First-principles data

- an extra Ar atom in amorphous TiN, in one cell, at the highest saddle of the easiest endless path, with nearby atoms N 2.36, N 2.37, Ti 2.37, Ti 2.39, Ti 2.48, N 2.55, N 2.60, Ti 2.72 Å away: r2SCAN (remark: a learned potential made the glass; no mode is imaginary here, as the unstable one also moves the host) vibrational frequency of Ar in the fixed host (lowest of three modes) 172 cm⁻¹, vibrational frequency of Ar in the fixed host (middle of three modes) 323 cm⁻¹, vibrational frequency of Ar in the fixed host (highest of three modes) 354 cm⁻¹